Crystal & Space group & Method & Compression modulus [GPa] \\
\hline
Mg2SnSiP4 & I-4 & DFT (r2SCAN) & 70 \\
Sr2Mg3In4Al & P-4m2 & DFT (r2SCAN) & 41 \\
C$_{3}$H$_{9}$N$_{9}$O$_{2}$ & P2$_{1}$ & r2SCAN+rVV10 & 21 \\
Mg4 Sc1 Zn5 & P4/mmm & DFT (r2SCAN) & 61 \\
Cu8 Ge1 Zn2 & C2/m & DFT (r2SCAN) & 146 \\
Ag3 Co4 O12 Y1 & Im-3 & r2SCAN+U & 232 \\
Co6 Cu1 Y12 & Im-3 & DFT (r2SCAN) & 50 \\
Al2 Cu2 Ir1 Pd1 Ti2 & P-4m2 & DFT (r2SCAN) & 176 \\
B1 S2 Se1 Y4 & I-4m2 & DFT (r2SCAN) & 88 \\
NbMn2Pd9 & P4/mmm & DFT (r2SCAN) & 174 \\
OsGa2 & Fddd & DFT (r2SCAN) & 202 \\
Ga1 P1 Ti4 & P4/mcc & DFT (r2SCAN) & 143 \\
Co2 Ge1 Y6 & Immm & DFT (r2SCAN) & 57 \\
anti-Th3P4-type La$_{4}$Bi$_{3}$ & - & r2SCAN+rVV10 & 54 \\
GdRh3B2 & P6/mmm & DFT (r2SCAN) & 218 \\
YNi4Ga6 & P-6m2 & DFT (r2SCAN) & 132 \\